{"compound": "Zr3SiP", "space_group": "Cmcm, #63", "method": "HSE06", "mean density of states in a window of roughly ±0.2 eV centred on EF [states/eV per atom]": 0.498, "G_Hill [GPa]": 54.21, "Young's modulus E in the Hill approximation [GPa]": 143.0, "Poisson's ratio (Voigt–Reuss–Hill average)": 0.319, "longitudinal sound velocity vl (polycrystalline) [km/s]": 6.015, "speed of sound (shear waves, polycrystal) [km/s]": 3.100}
{"compound": "AuIn", "space_group": "Pnma, #62", "method": "r2SCAN+SOC", "mean density of states in a window of roughly ±0.2 eV centred on EF [states/eV per atom]": 0.271}
{"compound": "HfFeBC", "space_group": "P4/nmm, #129", "method": "LDA", "remark": "not the ground state", "mean density of states in a window of roughly ±0.2 eV centred on EF [states/eV per atom]": 0.376, "spin polarization near the Fermi level [%]": -37.69, "maximum spin magnetic moment on a single atom [μB]": 1.266}
{"compound": "Cu3Au-type CrPt3", "method": "HSE06", "mean density of states in a window of roughly ±0.2 eV centred on EF [states/eV per atom]": 0.998, "spin polarization near the Fermi level [%]": 45.39, "G_Hill [GPa]": 40.17, "Young's modulus E in the Hill approximation [GPa]": 113.2, "elastic tensor component C11 [GPa]": 232.0, "elastic tensor component C12 [GPa]": 196.2}
{"compound": "NiAl4", "space_group": "I4/m, #87", "method": "r2SCAN", "mean density of states in a window of roughly ±0.2 eV centred on EF [states/eV per atom]": 0.400}
{"compound": "GdCuAl4Ge2", "space_group": "R-3m, #166", "system": "lattice fixed to that of GdAuAl4Ge2", "method": "PBEsol", "mean density of states in a window of roughly ±0.2 eV centred on EF [states/eV per atom]": 0.302, "spin polarization near the Fermi level [%]": -37.36, "maximum spin magnetic moment on a single atom [μB]": 6.957}
{"compound": "PdCu2Zn2", "space_group": "R-3m, #166", "method": "LDA", "mean density of states in a window of roughly ±0.2 eV centred on EF [states/eV per atom]": 0.229}
{"compound": "ZrRh4Ga3", "space_group": "R-3m, #166", "system": "-2% (0001) biaxial strain", "method": "BEEF-vdW", "mean density of states in a window of roughly ±0.2 eV centred on EF [states/eV per atom]": 0.518}